DFT results

According to transition-state theory on optB88-vdW//r²SCAN+rVV10 (no better than guessing on published processes), the initial uptake of MoCl5 after the inhibitor butylphosphonic acid (100 Pa; a layer with a one-molecule gap in each cell wherever it stays) on Cu2O(100) (native Cu oxide model, 5.6 bridging OH/nm²) vs. a-SiO2 (4.1 OH/nm²) (precursor gas at 10 Pa) (remark: r2SCAN+rVV10 missed its lab check on sticking probabilities; first steps on ideal surfaces, not a film's selectivity; one patch of a glass that a learned potential made; the slab has a lower form; this approach missed its lab check on selectivity; uptake on oxidised Cu is rough) has a log10 of the uptake rate on oxidised Cu over that on SiO2 (250 °C) of -9.0, a log10 of the uptake rate on oxidised Cu over that on SiO2 (400 °C) of -7.2 and a log10 of the uptake rate on oxidised Cu over that on SiO2 (550 °C) of -6.2.